crystal  symmetry  case  theory  remark  result
gas-phase DEA reaction NbF5(NH3) + e⁻ → NbF4(NH3) + F⁻  -  -  B2GP-PLYP-D3(BJ)//ωB97X-D3(BJ)  not checked against measurements  thermochemical threshold energy at 0 K 2.11 eV
Mo (molybdenum)  #229  freestanding 1.78 nm (110) film, 8 layers of atoms, upper face decorated with ordered hydrogen adatoms at an areal density of 7.1 nm⁻²  r2SCAN  -  relaxed interlayer spacing (layers 1 and 2 from the top) 2.165 Å; relaxed interlayer spacing (layers 2 and 3 from the top) 2.241 Å; relaxed interlayer spacing (layers 3 and 4 from the top) 2.233 Å
adlayer of Me-amd on Al-terminated RuAl(100)  -  1.61 nm² cell, Me-amd: N,N'-dimethylacetamidinate  rev-vdW-DF2  not checked against measurements  mean formation energy per adsorbate (0.6 per nm², against CH4(g), NH3(g) and H2(g)) 2.09 eV; mean formation energy per adsorbate (1.2 per nm², against CH4(g), NH3(g) and H2(g)) 2.06 eV; mean formation energy per adsorbate (1.9 per nm², against CH4(g), NH3(g) and H2(g)) 2.07 eV; mean formation energy per adsorbate (2.5 per nm², against CH4(g), NH3(g) and H2(g)) 2.05 eV; mean formation energy per adsorbate (3.1 per nm², against CH4(g), NH3(g) and H2(g)) 2.17 eV; mean formation energy per adsorbate (3.7 per nm², against CH4(g), NH3(g) and H2(g)) 2.43 eV
orthorhombic nickel monosilicide  #62  vacancy-assisted diffusion of substitutional chromium on nickel sites, path: the lowest for long-range travel along one line  RPBE  a rival form or path lies close; not checked against measurements  lowest principal value of the saddle's elastic dipole less the ground state's orientation average (positive if it expands the crystal) -5.6 eV; middle principal value of the saddle's elastic dipole less the ground state's orientation average (positive if it expands the crystal) -0.1 eV; highest principal value of the saddle's elastic dipole less the ground state's orientation average (positive if it expands the crystal) 15.6 eV